According to HSE06, Pb1 Sn2 Te4 Zn1 (space group P4mm, No. 99) (P = 8 GPa) has a DOS within ~0.2 eV of EF of 0.131 states/eV per atom. According to B3PW91, ordered Ga0.2Al0.8As (space group I-4m2, No. 119) (+1% uniaxial deformation along [110]) has a calculated lowest direct band-gap energy E_dir of 2.482 eV. According to rev-vdW-DF2, Ag2 Mo1 Te4 (space group I-42m, No. 121) (remark: doubtful: the gap is so narrow that the bands may be inverted) has a CBM effective mass of 0.48 m_e. At the r²SCAN level, Bi1 Ga1 In4 P4 (space group R3m, No. 160) ((0001) plane strained biaxially by -3%) shows an εzz (z normal to the (0001) plane) of 2.483 %. According to HSE06, Cd1 Pb4 S4 Se1 (space group R3m, No. 160) (+1.5% uniaxial deformation along [11-20]) has a calculated energy gap of 1.02 eV. According to PET-OMat-S (machine-learned potential), Ag2HgSiS2Te2 (space group Aem2) has a bulk modulus B of 32 GPa. At the r²SCAN level, Ag2 Mg1 Se4 Te1 (space group Imma, No. 74) ((010) plane strained biaxially by +0.5%) shows a DOS within ~0.4 eV of EF of 0.280 states/eV per atom, a strain energy of 0.293 meV per atom and a mean in-plane normal stress in the tension-positive convention of 0.411 GPa. At the WC level, As1 Co1 Ru1 (space group F-43m, No. 216) shows a mean atomic volume of 14.1 Å³/atom. At the PBEsol level, Mg7 Pb1 S6 Se2 (space group P3m1, No. 156) shows a formation energy of -1.20 eV per atom. According to r²SCAN, Ba1 O5 Sn1 Zr1 (space group C2/c, No. 15) (remark: doubtful) has a directionally averaged hole effective mass (harmonic mean) of 0.839 m_e. According to LDA, K1 La1 O6 Zr2 (space group Amm2, No. 38) has a calculated lowest direct band-gap energy E_dir of 3.433 eV. At the PET-MAD-S 1.6 (machine-learned potential) level, ordered Ta0.75Nb0.25 (space group Cmcm, No. 63) (remark: without LO-TO splitting) shows a highest phonon wavenumber at q = 0 (without LO–TO splitting) of 177 cm-1. According to HSE06, In1 Mg1 Ru1 (space group Amm2, No. 38) ((001) plane strained biaxially by -2.4%) has a calculated energy gap of 0.00 eV. At the PET-OMat-S (machine-learned potential) level, In5 Ru1 Y1 (space group P4/mmm, No. 123) shows a single-crystal elastic constant C44 of 35.31 GPa, a Poisson's ratio from the Hill-averaged bulk and shear moduli of 0.301, a longitudinal acoustic velocity (polycrystalline average) of 3.869 km s⁻¹, a polycrystalline transverse sound velocity of 2.066 km s⁻¹ and a Debye temperature (elastic) of 239.9 K. At the r²SCAN+D3(BJ) level, ordered Mg2SI1.5Br0.5 (space group Cm, No. 8) (at the lattice parameters of Mg4Se2I3Br) (remark: doubtful) shows a CBM effective mass of 0.46 m_e. At the Hartree-Fock level, ordered Si0.5Ge0.5 (space group P-6m2, No. 187) ((10-10) plane strained biaxially by -1.5%) shows a calculated lowest direct band-gap energy E_dir of 6.734 eV. According to r²SCAN+D4, La2 Mg5 Si3 (space group P4mm, No. 99) has a formation energy of -0.43 eV per atom. At the MACE-MPA-0 (machine-learned potential) level, CsCrTe2 (space group R3m) shows a modulus of rigidity (Hill average) of 19.29 GPa, an aggregate Young's modulus Y (VRH) of 47.97 GPa, a single-crystal elastic constant C11 of 55.28 GPa, a single-crystal elastic constant C12 of 18.27 GPa, a single-crystal elastic constant C13 of 16.74 GPa and a single-crystal elastic constant C33 of 66.98 GPa. At the HSE12 level, As4 Ca1 Mg5 (space group P-3m1, No. 164) shows a calculated energy gap of 1.89 eV. According to r²SCAN, Se5 Sn1 Zn4 (space group I4/mmm, No. 139) (P = 15 GPa) has a DOS within ~0.2 eV of EF of 0.183 states/eV per atom. According to PBEsol, Ag1 Ba1 Bi1 Sr1 (space group F-43m, No. 216) has a modulus of rigidity (Hill average) of 19.29 GPa, an aggregate Young's modulus Y (VRH) of 48.55 GPa, a single-crystal elastic constant C11 of 62.39 GPa, a single-crystal elastic constant C12 of 19.01 GPa, a single-crystal elastic constant C44 of 17.84 GPa and a Poisson's ratio from the Hill-averaged bulk and shear moduli of 0.258. According to r²SCAN, C1 Nb1 Si1 Ti1 (space group R3m, No. 160) has a DOS within ~0.2 eV of EF of 0.581 states/eV per atom and a mean carrier speed at the Fermi energy of 4.356 10⁵ m/s. According to PBEsol, In1 Ir7 (space group Fm-3m, No. 225) (remark: without LO-TO splitting) has a highest phonon wavenumber at q = 0 (without LO–TO splitting) of 234 cm-1. According to r²SCAN, Co2 Sn3 (space group P-4c2, No. 116) (remark: doubtful) has a net magnetic moment μ of 0.36 μ_B/atom. According to LDA, C8H12S4 (space group P-1, No. 2) (P = 1.5 GPa) has a directionally averaged hole effective mass (harmonic mean) of 1.957 m_e. According to r²SCAN, anti-ReO3 Cu3N (+5.4% shear deformation between [001] and [110]) has a strain energy of 2.507 meV per atom and a shear component of the stress tensor of 1.098 GPa. At the r²SCAN level, Ag1 C1 Ni2 Ru1 (space group P4/mmm, No. 123) (at the lattice parameters of MgRuNi2C) shows a single-crystal elastic constant C33 of 507.9 GPa, a single-crystal elastic constant C44 of 68.84 GPa, a largest atomic spin magnetic moment of 0.000 μ_B, a Poisson's ratio from the Hill-averaged bulk and shear moduli of 0.333, a longitudinal acoustic velocity (polycrystalline average) of 6.137 km s⁻¹ and a polycrystalline transverse sound velocity of 3.070 km s⁻¹. According to r²SCAN, Fe1 Pt4 Zn3 (space group I4/mmm, No. 139) has a net magnetic moment μ of 0.50 μ_B/atom. At the EAM (force field) level, Co4 Fe3 Ni5 (space group P4/mmm, No. 123) (remark: without LO-TO splitting) shows a highest phonon wavenumber at q = 0 (without LO–TO splitting) of 311 cm-1. At the r²SCAN level, Mg3Lu4Al (space group P4/mmm) shows a formation energy of -0.16 eV per atom. At the PET-OMat-S (machine-learned potential) level, Au2 Mn1 Pt9 (space group P4/mmm, No. 123) shows a bulk modulus B of 194 GPa. According to HSE06, GdNiO2 (space group P4/mmm) has a formation energy of -2.35 eV per atom.